Relaxed structures from a DFT study of Fe on In's site near the interface of amorphous HfO2 on amorphous In3GaZn2O8

They can include metastable forms and reference structures, such as a clean host or a free molecule. Learned potentials proposed many of the starting structures, and made any amorphous part.

A periodic cell (FeGa10Hf40In29O160Zn20, charge +3), relaxed in r2SCAN:
260
Lattice="11 0 0 0 11 0 0 0 26.6804" pbc="T T T"
O 8.253 1.469 0.149
In 1.791 9.066 0.186
O 4.175 5.634 0.349
O 4.161 0.175 0.607
Fe 9.821 1.509 0.717
O 3.589 8.246 0.717
Ga 0.577 3.851 0.787
O 10.39 5.306 0.87
Zn 4.843 1.908 1.148
O 0.411 7.67 1.104
O 6.965 9.969 1.192
O 6.962 5.279 1.415
Zn 6.878 7.335 1.433
O 0.288 2.147 1.579
O 8.806 7.412 1.633
In 9.844 9.303 1.736
O 0.92 10.092 1.841
In 4.88 9.632 1.946
In 3.789 6.538 2.123
O 9.352 0.322 2.175
Zn 7.316 0.535 2.236
In 1.823 0.903 2.387
Zn 5.864 4.103 2.447
O 1.41 4.542 2.378
In 8.812 5.272 2.386
Ga 0.685 6.311 2.366
O 6.374 2.276 2.501
O 3.455 2.188 2.579
O 5.435 7.676 2.776
O 9.238 3.288 2.928
O 2.131 7.125 3.2
O 3.18 10.355 3.186
O 4.559 5.025 3.475
O 5.867 10.779 3.527
Zn 3.009 3.799 3.554
O 10.449 6.023 3.696
In 1.638 9.05 3.747
Zn 4.347 0.885 3.908
O 10.36 9.162 3.865
Zn 7.775 2.526 3.954
In 0 3.713 4.085
O 0.711 1.486 4.179
O 7.85 5.687 4.276
In 10.051 0.216 4.46
In 5.806 6.628 4.703
In 9.232 7.483 4.688
O 8.109 0.742 4.83
O 7.285 8.168 4.887
O 1.871 3.845 5.123
In 6.662 10.022 5.329
O 3.569 1.482 5.5
O 7.089 3.138 5.687
O 3.884 6.954 5.685
O 9.817 3.818 5.756
O 1.859 9.106 5.779
Ga 8.085 4.728 5.909
In 1.602 1.57 6.199
O 4.755 9.796 6.335
In 2.677 5.354 6.37
O 6.291 5.521 6.406
O 10.819 0.216 6.451
O 9.887 8.078 6.555
Ga 3.423 8.502 6.583
Ga 4.261 0.495 6.92
In 7.701 1.49 6.93
Zn 5.523 3.613 6.919
Zn 0.348 9.299 6.957
O 7.537 10.433 7.171
O 5.622 1.614 7.415
O 8.776 5.444 7.506
O 1.033 5.684 7.528
O 3.85 4.235 7.59
In 10.585 4.131 7.74
O 2.714 0.44 7.873
Ga 9.141 7.195 7.947
O 0.88 2.428 7.977
O 9.117 2.379 8.106
Zn 6.434 6.101 8.215
O 2.944 8.14 8.332
In 10.423 0.679 8.544
O 6.364 4.109 8.824
O 7.528 7.674 8.753
O 0.548 9.834 8.843
Zn 1.471 6.831 9.041
In 7.066 9.798 9.094
O 10.408 7.109 9.29
Zn 5.461 1.381 9.429
Zn 2.18 2.027 9.367
In 2.692 9.899 9.48
In 4.365 4.51 9.637
O 4.979 10.447 9.572
O 7.32 1.194 9.707
O 9.113 10.104 9.714
In 8.044 3.402 9.761
O 10.06 4.321 9.821
O 5.322 6.464 9.842
O 4.03 2.486 9.918
O 2.67 5.711 10.253
Ga 10.538 8.884 10.253
O 10.513 1.259 10.531
O 2.342 0.524 10.719
O 1.323 8.051 10.703
Ga 9.81 5.99 10.797
In 7.038 7.158 11.019
In 3.799 7.27 11.072
O 1.684 3.007 11.222
O 8.02 5.335 11.175
O 6.675 9.192 11.171
In 8.601 0.607 11.251
O 9.187 7.745 11.345
In 10.631 3.109 11.596
O 3.543 9.218 11.575
Ga 5.155 10.187 11.553
O 8.526 2.739 11.749
Zn 0.845 0.464 11.887
In 3.6 1.979 11.958
O 4.083 4.135 12.079
In 2.054 4.848 12.128
O 10.872 9.76 12.088
O 5.45 0.935 12.241
O 10.891 5.303 12.179
O 5.408 6.827 12.538
In 1.361 8.368 12.793
Zn 8.041 4.26 12.878
O 10.774 1.522 13.142
In 9.172 8.845 13.13
O 8.151 10.771 13.066
O 2.604 6.633 13.207
Ga 5.015 5.165 13.255
O 2.53 0.97 13.502
O 5.2 9.892 13.669
O 6.393 4.099 13.776
O 1.197 3.927 13.949
O 10.723 7.54 13.888
Zn 5.88 8.094 13.993
O 7.735 7.748 14.064
Hf 6.358 0.44 14.229
Zn 3.369 10.379 14.33
O 9.191 4.616 14.388
Hf 10.969 5.614 14.378
Zn 9.718 0.695 14.619
Hf 1.154 2.028 14.691
O 2.23 8.787 14.698
O 4.32 5.309 14.99
O 5.154 1.922 15.061
Hf 3.143 6.998 15.348
O 8.065 0.36 15.429
O 0.447 10.961 15.37
O 10.35 2.411 15.592
Zn 8.273 6.733 15.552
Hf 5.791 3.883 15.74
O 4.896 7.993 15.668
O 1.482 5.923 15.823
O 2.428 2.368 16.208
O 5.83 10.766 16.182
O 7.447 2.763 16.34
O 9.981 5.961 16.254
O 3.085 10.727 16.282
Hf 9.188 3.876 16.394
O 6.972 5.41 16.353
Hf 1.334 9.735 16.642
Hf 4.326 1.194 16.837
O 7.622 7.924 17.054
Hf 5.804 8.935 17.211
Hf 7.773 0.89 17.327
O 4.635 3.386 17.327
O 2.507 7.824 17.302
O 10.793 8.283 17.37
O 0.113 4.062 17.534
Hf 0.631 6.415 17.632
O 9.47 10.644 17.676
Hf 1.994 3.289 17.903
O 9.239 2.05 18.204
O 8.599 4.617 18.194
O 5.916 1.251 18.306
Hf 7.04 5.997 18.328
Hf 9.029 8.771 18.341
O 5.284 7.358 18.408
O 4.483 9.88 18.548
O 7.217 10.011 18.537
O 1.28 10.642 18.473
O 3.335 1.853 18.669
O 2.163 5.152 18.695
O 0.866 2.114 19.13
Hf 10.471 0.523 19.22
Hf 3.569 8.118 19.316
Hf 5.207 2.965 19.406
Hf 10.031 3.639 19.378
O 5.966 4.776 19.351
O 10.659 5.837 19.463
O 8.316 7.137 19.477
O 1.456 7.684 19.725
O 9.983 9.418 20.038
Hf 2.483 0.624 20.08
Hf 5.913 10.701 20.056
O 6.782 2.339 20.481
Hf 1.509 5.736 20.602
O 3.602 6.557 20.631
O 4.478 0.993 20.735
O 9.765 1.903 20.667
O 8.681 4.442 20.686
O 2.718 9.655 20.739
O 5.128 9.039 20.944
O 0.613 0.137 20.999
O 0.432 3.973 21.015
O 4.237 3.616 21.107
Hf 9.294 6.282 21.09
Hf 0.718 9.018 21.179
O 7.37 10.654 21.407
O 2.254 1.856 21.749
Hf 7.494 3.392 21.929
O 0.095 6.927 21.871
Hf 0.245 2.117 22.033
O 8.062 7.557 22.071
Hf 4.365 5.419 22.155
O 6.383 5.08 22.355
O 2.25 5.538 22.49
Hf 4.1 2.107 22.619
Hf 3.947 9.056 22.588
Hf 8.242 9.469 22.619
O 1.983 8.487 22.84
O 10.257 9.334 22.854
O 8.825 5.283 23.028
O 4.198 0.002 23.146
O 6.184 2.216 23.231
O 8.898 2.507 23.229
O 4.834 7.234 23.222
O 4.024 3.979 23.603
O 0.312 0.735 23.671
Hf 7.179 6.491 23.717
O 0.433 3.247 23.786
Hf 1.316 6.755 23.769
O 7.124 8.603 24.1
O 8.59 10.806 24.38
Hf 9.667 4.146 24.474
Hf 7.498 1.675 24.62
O 3.148 1.864 24.642
Hf 10.647 10.115 24.673
O 3.93 9.085 24.81
O 10.919 5.76 24.889
O 5.721 5.682 25.005
O 2.789 6.216 25.004
Hf 3.984 0.055 25.231
Hf 1.089 1.861 25.181
O 0.518 8.273 25.215
O 6.127 0.23 25.322
O 7.884 3.538 25.297
O 8.38 6.304 25.393
Hf 3.715 4.202 25.57
Hf 4.493 7.25 25.56
O 1.846 10.763 25.585
Hf 7.302 9.634 25.883
O 10.405 2.888 26.122
O 9.314 9.081 26.237
O 10.674 0.487 26.314
O 1.986 3.476 26.33
Zn 6.657 4.581 26.326
Hf 10.017 6.997 26.282
O 5.182 3.139 26.422
O 6.16 8.049 26.456

A periodic cell (FeGa10Hf40In29O160Zn20, charge +3), relaxed in r2SCAN:
260
Lattice="11 0 0 0 11 0 0 0 26.6804" pbc="T T T"
O 6.051 8.381 0.014
In 1.727 9.104 0.224
Fe 9.713 1.486 0.438
O 4.194 5.687 0.369
O 4.833 0.06 0.557
O 3.49 8.2 0.74
Ga 0.601 3.836 0.832
O 0.641 1.972 0.932
O 10.5 5.335 0.927
O 0.403 7.67 1.099
Zn 4.978 1.856 1.2
O 6.976 5.21 1.413
Zn 6.875 7.233 1.367
O 7.678 9.908 1.413
O 8.807 7.3 1.537
In 9.692 9.281 1.735
O 9.495 0.764 1.899
In 4.851 9.466 1.891
O 0.699 10.081 1.865
In 3.752 6.471 2.172
In 1.742 0.875 2.281
Ga 0.663 6.274 2.336
Zn 7.312 0.478 2.429
O 1.414 4.452 2.441
In 8.829 5.249 2.386
O 3.471 2.074 2.53
Zn 5.866 4.06 2.462
O 6.479 2.265 2.551
O 5.45 7.574 2.771
O 9.357 3.328 2.983
O 3.072 10.271 2.979
O 2.089 7.08 3.214
O 4.541 4.947 3.497
O 5.764 10.625 3.454
Zn 3.051 3.646 3.58
O 10.456 6.054 3.714
In 1.528 9.015 3.68
Zn 4.226 0.704 3.845
O 10.233 9.185 3.856
Zn 7.892 2.546 3.998
O 0.683 1.487 4.103
In 0.043 3.794 4.161
O 7.863 5.643 4.3
O 8.109 0.559 4.392
In 10.092 0.204 4.59
In 5.819 6.581 4.712
In 9.214 7.462 4.736
O 7.264 8.128 4.968
O 1.924 3.785 5.171
In 6.676 10.027 5.274
O 3.558 1.41 5.439
O 3.893 6.947 5.664
O 1.844 9.122 5.704
O 7.199 3.026 5.759
O 9.865 3.854 5.818
Ga 8.104 4.686 5.951
In 1.629 1.631 6.192
O 4.764 9.793 6.295
In 2.687 5.365 6.383
O 6.29 5.446 6.402
O 10.878 0.251 6.493
Ga 3.411 8.512 6.525
O 9.909 8.108 6.572
Ga 4.236 0.47 6.904
Zn 5.499 3.613 6.926
Zn 0.411 9.292 6.991
O 7.559 10.504 7.093
In 7.595 1.548 7.264
O 5.514 1.648 7.447
O 8.762 5.462 7.544
O 1.032 5.729 7.506
O 3.836 4.254 7.619
In 10.622 4.173 7.789
O 2.697 0.439 7.858
O 0.91 2.459 7.992
Ga 9.155 7.216 7.961
O 9.173 2.447 8.184
Zn 6.442 6.099 8.203
O 2.907 8.181 8.268
In 10.478 0.724 8.571
O 7.52 7.696 8.721
O 6.374 4.104 8.832
O 0.555 9.86 8.857
Zn 1.494 6.859 9.04
In 7.065 9.793 9.049
O 10.415 7.142 9.303
Zn 2.186 2.051 9.393
Zn 5.406 1.371 9.481
In 2.699 9.906 9.489
O 4.984 10.436 9.539
O 7.299 1.185 9.592
In 4.37 4.533 9.655
O 9.109 10.127 9.683
In 8.082 3.532 9.795
O 5.332 6.481 9.845
O 10.111 4.376 9.865
O 4.02 2.519 9.951
O 2.676 5.733 10.265
Ga 10.544 8.914 10.264
O 10.502 1.278 10.556
O 2.346 0.538 10.726
O 1.335 8.087 10.716
Ga 9.845 6.042 10.832
In 7.045 7.183 11.02
In 3.805 7.273 11.114
O 6.691 9.216 11.145
In 8.567 0.629 11.204
O 1.682 3.027 11.248
O 8.043 5.367 11.189
O 9.184 7.78 11.356
Ga 5.171 10.195 11.55
In 10.632 3.121 11.632
O 3.566 9.234 11.562
O 8.503 2.756 11.731
Zn 0.841 0.477 11.898
In 3.596 1.997 11.985
O 4.09 4.16 12.098
In 2.057 4.869 12.144
O 10.858 9.784 12.097
O 5.463 0.954 12.203
O 10.9 5.333 12.216
O 5.431 6.847 12.549
In 1.355 8.391 12.804
Zn 8.059 4.277 12.9
O 8.121 10.808 13.03
In 9.169 8.891 13.141
O 10.787 1.56 13.162
O 2.624 6.662 13.209
Ga 5.024 5.186 13.271
O 2.55 0.992 13.528
O 5.21 9.916 13.66
O 6.409 4.127 13.787
O 10.722 7.567 13.904
O 1.214 3.964 13.975
Zn 5.893 8.121 14.005
O 7.746 7.78 14.077
Hf 6.374 0.462 14.222
Zn 3.382 10.394 14.344
O 9.204 4.637 14.407
Hf 10.978 5.644 14.407
Zn 9.745 0.736 14.653
Hf 1.167 2.061 14.701
O 2.237 8.805 14.707
O 4.336 5.335 15.005
O 5.174 1.949 15.059
O 8.078 0.384 15.418
Hf 3.155 7.022 15.362
O 0.47 10.987 15.38
O 10.381 2.439 15.633
Zn 8.284 6.749 15.556
O 4.905 8.02 15.673
Hf 5.811 3.904 15.752
O 1.496 5.95 15.853
O 2.457 2.387 16.212
O 5.844 10.785 16.177
O 9.991 5.982 16.28
O 3.104 10.737 16.298
O 7.466 2.784 16.35
Hf 9.21 3.898 16.423
O 6.991 5.429 16.373
Hf 1.344 9.764 16.655
Hf 4.334 1.22 16.834
O 7.627 7.943 17.053
Hf 5.815 8.959 17.218
Hf 7.78 0.913 17.326
O 4.654 3.416 17.337
O 2.537 7.841 17.319
O 10.818 8.3 17.366
O 0.124 4.088 17.561
Hf 0.651 6.435 17.669
O 9.486 10.676 17.654
Hf 1.999 3.303 17.906
O 9.235 2.064 18.242
O 8.614 4.627 18.222
O 5.908 1.271 18.298
Hf 7.065 6.015 18.346
Hf 9.043 8.805 18.31
O 5.304 7.373 18.421
O 7.23 10.043 18.536
O 1.286 10.671 18.486
O 4.503 9.886 18.557
O 3.338 1.875 18.676
O 2.184 5.147 18.734
O 0.873 2.141 19.139
Hf 10.474 0.54 19.235
Hf 3.579 8.126 19.313
Hf 5.203 2.994 19.408
Hf 10.053 3.639 19.419
O 5.987 4.803 19.383
O 10.684 5.807 19.5
O 8.364 7.166 19.469
O 1.453 7.664 19.701
O 10.012 9.455 19.982
Hf 2.473 0.669 20.107
Hf 5.905 10.739 20.051
O 6.802 2.349 20.429
Hf 1.518 5.721 20.637
O 4.471 1.029 20.747
O 9.803 1.905 20.7
O 8.687 4.466 20.7
O 3.597 6.593 20.667
O 2.716 9.671 20.708
O 0.617 0.152 21.029
O 5.132 9.08 20.97
O 4.259 3.654 21.13
O 0.425 3.957 21.123
Hf 9.3 6.298 21.103
Hf 0.721 9.022 21.129
O 7.346 10.67 21.413
O 2.239 1.911 21.771
Hf 7.465 3.407 21.896
O 0.113 6.923 21.869
Hf 0.232 2.106 22.141
O 7.969 7.505 22.066
Hf 4.387 5.463 22.185
O 6.392 5.093 22.416
O 2.268 5.534 22.529
Hf 4.095 2.139 22.639
Hf 3.918 9.089 22.584
Hf 8.144 9.415 22.607
O 10.178 9.278 22.713
O 1.958 8.509 22.807
O 8.869 5.311 23.033
O 4.123 0.025 23.149
O 6.159 2.207 23.124
O 8.918 2.52 23.15
O 4.835 7.284 23.249
O 4.068 4.027 23.648
O 0.647 0.568 23.76
Hf 7.225 6.473 23.781
Hf 1.344 6.783 23.778
O 0.287 3.071 24.027
O 8.618 10.753 24.183
O 7.247 8.531 24.281
Hf 7.532 1.598 24.464
Hf 9.593 4.183 24.504
Hf 10.572 10.066 24.504
O 3.223 1.884 24.697
O 3.861 9.122 24.823
O 10.941 5.785 24.875
O 6.17 0.137 25.013
O 2.833 6.3 25.021
O 7.75 3.494 25.141
O 5.777 5.808 25.113
O 0.592 8.351 25.188
Hf 4.108 0.059 25.257
Hf 1.275 1.77 25.384
O 8.444 6.109 25.456
Hf 3.707 4.276 25.598
Hf 4.501 7.333 25.603
O 10.57 0.512 26.011
Hf 7.392 9.811 25.988
O 9.361 9.037 26.14
O 2.205 0.009 26.169
O 1.896 3.674 26.192
Zn 6.654 4.499 26.324
Hf 10.046 7.006 26.281
O 9.9 3.068 26.446
O 8.113 1.041 26.461
O 5.11 3.189 26.53

A periodic cell (FeGa10Hf40In29O160Zn20, charge +4, net moment 1 μB), relaxed in r2SCAN:
260
Lattice="11 0 0 0 11 0 0 0 26.6804" pbc="T T T"
In 1.749 9.102 0.201
O 4.173 5.674 0.356
O 4.92 0.071 0.595
Fe 9.737 1.468 0.677
Ga 0.527 3.828 0.812
O 3.534 8.234 0.762
O 10.319 5.223 0.853
O 0.595 7.444 0.978
Zn 4.923 1.903 1.173
O 0.332 2.066 1.446
O 6.964 5.28 1.401
Zn 6.92 7.321 1.367
O 7.438 9.748 1.388
O 8.872 7.337 1.568
In 9.575 9.384 1.758
In 4.913 9.495 1.947
O 0.704 9.953 1.868
In 1.835 0.776 2.043
In 3.736 6.521 2.149
Zn 7.232 0.516 2.168
O 9.307 0.515 2.232
Zn 5.838 4.118 2.405
O 1.377 4.486 2.409
In 8.809 5.245 2.389
Ga 0.697 6.275 2.394
O 3.448 2.078 2.492
O 6.43 2.304 2.506
O 5.463 7.588 2.769
O 9.246 3.297 2.998
O 3.111 10.279 2.99
O 2.109 7.09 3.294
Zn 3.014 3.66 3.51
O 4.517 4.972 3.478
O 5.834 10.717 3.493
O 10.426 6.033 3.702
In 1.53 9.042 3.686
Zn 4.226 0.744 3.839
O 10.198 9.198 3.871
Zn 7.764 2.483 3.952
O 0.749 1.468 4.105
In 0.036 3.651 4.071
O 7.834 5.662 4.306
In 10.055 0.279 4.419
In 5.802 6.582 4.689
In 9.214 7.484 4.704
O 8.093 0.733 4.88
O 7.251 8.11 5.005
O 1.914 3.789 5.12
In 6.664 10.009 5.3
O 3.589 1.456 5.452
O 7.141 3.133 5.744
O 3.908 6.947 5.678
O 1.855 9.145 5.711
O 9.882 3.801 5.779
Ga 8.181 4.694 5.892
In 1.609 1.559 6.13
In 2.707 5.337 6.296
O 4.746 9.81 6.29
O 10.815 0.237 6.434
O 6.259 5.457 6.438
Ga 3.411 8.517 6.522
O 9.927 8.06 6.56
Ga 4.28 0.507 6.886
Zn 5.598 3.615 6.905
Zn 0.359 9.324 6.919
In 7.75 1.45 6.957
O 7.473 10.418 7.188
O 5.633 1.656 7.404
O 8.781 5.447 7.494
O 1.114 5.626 7.537
O 3.932 4.245 7.55
In 10.628 4.115 7.757
O 2.751 0.441 7.865
O 0.918 2.41 7.955
Ga 9.177 7.193 7.953
O 9.152 2.366 8.133
Zn 6.486 6.096 8.239
O 2.947 8.146 8.275
In 10.483 0.686 8.545
O 6.392 4.111 8.838
O 7.564 7.658 8.771
O 0.571 9.835 8.821
Zn 1.525 6.829 9.02
In 7.093 9.776 9.116
Zn 2.233 1.997 9.312
O 10.449 7.093 9.287
Zn 5.485 1.369 9.426
In 2.723 9.876 9.458
In 4.403 4.521 9.648
O 5.011 10.447 9.591
O 7.342 1.202 9.736
O 9.143 10.114 9.718
In 8.063 3.384 9.781
O 10.078 4.318 9.826
O 4.053 2.494 9.898
O 5.349 6.473 9.86
Ga 10.578 8.888 10.241
O 2.706 5.702 10.257
O 10.567 1.252 10.558
O 2.359 0.516 10.684
O 1.368 8.069 10.689
Ga 9.835 5.994 10.797
In 7.059 7.152 11.054
In 3.814 7.267 11.102
O 1.712 2.995 11.243
O 8.049 5.33 11.201
O 6.719 9.199 11.198
In 8.638 0.588 11.271
O 9.219 7.748 11.336
In 10.655 3.127 11.601
O 3.574 9.225 11.581
Ga 5.186 10.187 11.571
O 8.558 2.727 11.769
Zn 0.903 0.496 11.899
In 3.62 1.991 11.934
O 4.127 4.131 12.09
In 2.086 4.841 12.138
O 10.897 9.78 12.081
O 10.919 5.305 12.184
O 5.46 0.957 12.253
O 5.422 6.835 12.562
In 1.365 8.373 12.779
Zn 8.05 4.245 12.9
O 10.785 1.514 13.134
In 9.19 8.829 13.125
O 8.213 10.774 13.122
O 2.605 6.633 13.2
Ga 5.039 5.17 13.278
O 2.5 0.922 13.431
O 5.236 9.909 13.669
O 6.432 4.156 13.86
O 10.732 7.535 13.888
O 1.203 3.914 13.963
Zn 5.906 8.107 14.021
O 7.755 7.718 14.06
Hf 6.35 0.505 14.232
Zn 3.393 10.353 14.305
O 9.243 4.557 14.404
Hf 10.982 5.616 14.378
Zn 9.721 0.624 14.61
Hf 1.178 2.002 14.685
O 2.237 8.791 14.676
O 4.297 5.327 14.992
O 5.181 1.988 15.103
Hf 3.135 7.021 15.348
O 0.446 10.931 15.339
O 8.027 0.602 15.431
O 10.391 2.351 15.582
Zn 8.251 6.753 15.601
O 4.881 8.025 15.678
Hf 5.767 3.969 15.817
O 1.463 5.949 15.829
O 2.441 2.355 16.194
O 3.099 10.741 16.242
O 5.826 10.805 16.164
O 9.945 5.948 16.297
Hf 9.294 3.824 16.37
O 6.849 5.559 16.423
O 7.453 2.928 16.474
Hf 1.351 9.748 16.648
Hf 4.305 1.224 16.843
O 7.588 8.034 17.031
Hf 5.761 9.029 17.199
O 2.486 7.854 17.286
Hf 7.758 0.981 17.362
O 4.536 3.464 17.357
O 10.781 8.32 17.351
O 0.149 4.073 17.521
Hf 0.659 6.466 17.657
O 9.446 10.74 17.658
Hf 2.065 3.334 17.884
O 9.242 2.161 18.212
O 8.665 4.739 18.172
O 5.892 1.311 18.296
Hf 9.021 8.851 18.306
Hf 6.923 6.181 18.35
O 5.278 7.435 18.449
O 4.452 9.94 18.541
O 7.194 10.084 18.537
O 1.281 10.688 18.454
O 3.341 1.868 18.673
O 2.168 5.191 18.706
O 0.9 2.168 19.114
Hf 10.492 0.567 19.222
O 6.056 4.77 19.296
Hf 5.199 2.992 19.449
Hf 10.155 3.654 19.437
O 8.348 7.191 19.442
Hf 3.554 8.182 19.395
O 10.667 5.826 19.457
O 1.451 7.704 19.708
O 9.997 9.501 19.967
Hf 2.481 0.681 20.107
Hf 5.883 10.733 20.069
O 6.797 2.378 20.471
O 8.687 4.442 20.627
Hf 1.525 5.763 20.633
O 9.83 1.935 20.677
O 3.603 6.583 20.653
O 2.687 9.7 20.735
O 4.475 1.043 20.754
O 5.059 9.069 20.942
O 0.615 0.171 21.006
O 4.26 3.687 21.137
O 0.471 3.979 21.066
Hf 9.277 6.285 21.093
Hf 0.678 9.055 21.165
O 7.316 10.654 21.416
O 2.261 1.909 21.759
O 0.084 6.931 21.842
Hf 7.498 3.437 21.942
Hf 0.268 2.114 22.13
O 7.998 7.522 22.057
Hf 4.363 5.479 22.235
O 6.379 5.128 22.387
O 2.245 5.575 22.519
Hf 3.876 9.132 22.624
Hf 8.167 9.436 22.618
Hf 4.107 2.145 22.681
O 10.184 9.322 22.73
O 1.933 8.531 22.811
O 8.845 5.255 22.988
O 4.172 0.041 23.188
O 6.184 2.266 23.189
O 8.928 2.515 23.197
O 4.739 7.341 23.274
O 0.58 0.605 23.746
O 4.028 4.028 23.655
Hf 7.246 6.481 23.784
Hf 1.32 6.804 23.794
O 0.401 3.185 23.876
O 7.225 8.55 24.227
O 8.588 10.782 24.25
Hf 9.651 4.174 24.526
Hf 7.544 1.653 24.56
Hf 10.514 10.103 24.607
O 3.167 1.87 24.662
O 10.929 5.81 24.87
O 3.74 9.177 24.897
O 5.746 5.809 25.045
O 2.781 6.257 25.027
O 6.16 0.196 25.072
O 0.579 8.397 25.197
Hf 4.095 0.117 25.325
Hf 1.108 1.791 25.332
O 7.841 3.513 25.263
O 8.443 6.149 25.412
Hf 3.655 4.244 25.615
Hf 4.457 7.326 25.591
Hf 7.322 9.757 25.974
O 10.285 2.858 26.137
O 10.779 0.347 26.181
O 9.303 9.022 26.173
O 1.925 3.527 26.326
Zn 6.643 4.572 26.302
Hf 10.046 7.006 26.334
O 2.303 0.2 26.478
O 5.128 3.189 26.47
O 8.177 1.05 26.608
O 6.048 8.261 26.562
